{"compound": "alpha-quartz SiO2", "space_group": "P3221", "system": "interstitial B, charge +1, atom: O with 1 B at 1.31 Å and 1 Si at 1.63 Å, part of the defect", "method": "r2SCAN", "remark": "the vacancy's electrons may be shared out unevenly", "QTAIM atomic charge of O in the ground state [e]": -1.61, "Δq_Bader(O) relative to the pristine bulk [e]": 0.01}